Computed values

Within HSEsol, a (100)-oriented surface of hashemite (BaCrO4) (film 9.0 angstroms in thickness) is found to have a computed minimum direct energy gap of 4.051 eV. Experiment gives bulk BaCrO4 (Pnma) a band gap of 2.63 eV.
Within hybrid DFT (HSE06), SrSn5Te6(010) (space group C2/m, No. 12) (film 13.5 angstroms in thickness) is found to have a computed minimum direct energy gap of 1.020 eV.